crystal & space group & case & functional & result \\
\hline
MnTaMoIr & F-43m & - & PBEsol & net magnetic moment μ 0.73 μ_B/atom \\
CrNi3As2 & Ibam & - & PBEsol+DMFT & max. long-lived d moment (PM state) 1.431 μ_B; largest unscreened (instantaneous) d-shell local moment 2.427 μ_B; quasiparticle mass enhancement 1/Z 2.114 \\
BaLa5Se8 & I-4 & - & r2SCAN+D4 & DOS within ~0.4 eV of EF 0.655 states/eV per atom \\
Ca2HfTiO6 & I4/m & +2.4% uniaxial strain along [100] & RS-DDH & calculated minimum direct band gap 4.732 eV \\
Te3P4 & R-3m & fixed Te3As4 cell & r2SCAN+D3(BJ) & nearest-neighbor distance averaged over all atoms 2.698 Å; mean first-shell distance at the P site 2.715 Å \\
InSbO4 & Cmcm & - & PET-OMat-S (machine-learned potential) & K0 58 GPa \\
BaLi4Bi2 & R-3m & - & r2SCAN & V/N 26.1 Å3/atom \\
SrFeAlSe4 & P4/nbm & at 2 GPa & rSCAN & net magnetic moment μ 0.71 μ_B/atom \\